At the DFT-r2SCAN level, an O atom (bonded to 4 Zn at 1.94 to 2.16 Å) in amorphous Ga-Zn oxide (Ga:Zn = 1:5) (defect-free, quenched sample 6) (remark: such values missed their lab check; a learned potential made the glass) shows a quadrupole coupling C_Q of ¹⁷O of 3.61 MHz and a field-gradient asymmetry η of 0.08.
At the HSE06 on r2SCAN geometries level, an O atom (bonded to 2 In and 1 Zn; 3.10 Å from the defect) at an O vacancy (charge 0; the missing O was bonded to 1 In and 2 Zn; nearest metals Zn at 1.2 Å, In at 1.8 Å, Zn at 2.5 Å, Zn at 3.3 Å and Zn at 3.3 Å) in amorphous multicomponent oxide with In, Ga and Zn cations in a mole ratio of 2:1:3 (remark: such values missed their lab check; a learned potential made the glass) shows a quadrupole coupling C_Q of ¹⁷O of 5.45 MHz.
At the LAK on r2SCAN geometries level, an O atom (bonded to 1 In and 2 Ga; 2.64 Å from the defect) at an O vacancy holding two H (charge +2; as one H on metal and a hydroxyl; the missing O was bonded to 2 In and 1 Ga; nearest metals Ga at 1.9 Å, In at 2.7 Å, Ga at 3.0 Å, Ga at 3.2 Å and In at 3.4 Å) in non-crystalline In-Ga oxide of metal composition In:Ga = 1:2 (remark: such values missed their lab check; a learned potential made the glass) shows a quadrupole coupling C_Q of ¹⁷O of 5.15 MHz.
According to HSE06 on r2SCAN geometries, an O atom (bonded to 2 In, 1 Ga and 1 Zn at 1.85 to 2.26 Å) in amorphous multicomponent oxide with In, Ga and Zn cations in a mole ratio of 3:2:1 (undefected host, quenched structure no. 4) (remark: such values missed their lab check; a learned potential made the glass) has a quadrupole coupling C_Q of ¹⁷O of -2.90 MHz.
According to LAK on r2SCAN geometries, an O atom (bonded to 1 In and 3 Zn; to 1 In and 2 Zn without the defect; 3.31 Å from the defect) at interstitial H (charge -1; as a hydroxyl; nearest metals Zn at 2.5 Å, Zn at 2.6 Å, Zn at 2.7 Å, Zn at 2.7 Å and Zn at 2.8 Å) in amorphous In-Zn oxide (In:Zn = 1:3) (remark: such values missed their lab check; a learned potential made the glass; it may ionize in a larger cell; metals trap two of the electrons, and in HSE06 such forms are almost never as stable as charge +1; includes a lasting rearrangement of the glass) has a quadrupole coupling C_Q of ¹⁷O of -2.82 MHz.
According to DFT-r2SCAN, an O atom (bonded to 2 In and 2 Ga; 2.42 Å from the defect) at an O vacancy (charge +2; the missing O was bonded to 1 In, 2 Ga and 1 Zn; nearest metals In at 2.1 Å, Zn at 2.3 Å, Ga at 2.4 Å, Ga at 2.4 Å and In at 2.8 Å) in amorphous multicomponent oxide with In, Ga and Zn cations in a mole ratio of 1:3:2 (remark: such values missed their lab check; a learned potential made the glass) has a quadrupole coupling C_Q of ¹⁷O of -2.79 MHz and a field-gradient asymmetry η of 0.75.
At the HSE06 on r2SCAN geometries level, an O atom (bonded to 1 In and 2 Ga at 1.82 to 2.21 Å) (the 2nd highest in coupling of 3 such) in amorphous In-Ga oxide (In:Ga = 1:5) (defect-free, quenched sample 6) (remark: such values missed their lab check; a learned potential made the glass) shows a quadrupole coupling C_Q of ¹⁷O of 6.18 MHz.
According to DFT-r2SCAN, an O atom (bonded to 1 In, 1 Ga and 2 Zn; 2.85 Å from the defect) at interstitial H (charge +1; as a hydroxyl; nearest metals Zn at 2.4 Å, Zn at 2.4 Å, In at 2.6 Å, Ga at 2.7 Å and In at 2.9 Å) in amorphous multicomponent oxide with In, Ga and Zn cations in a mole ratio of 5:1:6 (remark: such values missed their lab check; a learned potential made the glass) has a quadrupole coupling C_Q of ¹⁷O of 1.98 MHz and a field-gradient asymmetry η of 0.82.
According to LAK on r2SCAN geometries, an O atom (bonded to 3 In and 1 Zn; 3.17 Å from the defect) at interstitial H (charge -1; as a hydroxyl; nearest metals Zn at 2.3 Å, In at 2.4 Å, In at 2.5 Å, In at 3.0 Å and In at 3.2 Å) in amorphous multicomponent oxide with In, Ga and Zn cations in a mole ratio of 3:1:1 (remark: such values missed their lab check; a learned potential made the glass; it may ionize in a larger cell; metals trap two of the electrons, and in HSE06 such forms are almost never as stable as charge +1; the sign means little, as η is near 1) has a quadrupole coupling C_Q of ¹⁷O of -2.05 MHz.
At the HSE06 on r2SCAN geometries level, an O atom (bonded to 2 In, 1 Ga and 1 Zn; 3.54 Å from the defect) at interstitial H (charge -1; as H on metal; nearest metals Ga at 1.6 Å, Ga at 2.7 Å, Zn at 2.7 Å, Zn at 3.0 Å and Zn at 3.3 Å) in amorphous multicomponent oxide with In, Ga and Zn cations in a mole ratio of 1:2:1 (remark: such values missed their lab check; a learned potential made the glass; usually not the lowest form at this charge) shows a quadrupole coupling C_Q of ¹⁷O of 4.62 MHz.
At the LAK on r2SCAN geometries level, an O atom (bonded to 3 Ga; 1.44 Å from the defect) at an O vacancy (charge 0; the missing O was bonded to 4 Ga; nearest metals Ga at 2.0 Å, Ga at 2.1 Å, Ga at 2.3 Å, Ga at 2.3 Å and Ga at 3.1 Å) in amorphous Ga₂O₃ (remark: such values missed their lab check; a learned potential made the glass) shows a quadrupole coupling C_Q of ¹⁷O of 4.93 MHz.
According to LAK on r2SCAN geometries, an O atom (bonded to 3 In; 2.38 Å from the defect) at interstitial H (charge -1; as a hydroxyl; nearest metals Ga at 2.4 Å, In at 2.7 Å, Ga at 3.0 Å, Ga at 3.3 Å and Ga at 3.4 Å) in amorphous In-Ga-Zn oxide (In:Ga:Zn = 1:4:1) (remark: such values missed their lab check; a learned potential made the glass; metals trap two of the electrons, and in HSE06 such forms are almost never as stable as charge +1; includes a lasting rearrangement of the glass) has a quadrupole coupling C_Q of ¹⁷O of 4.56 MHz.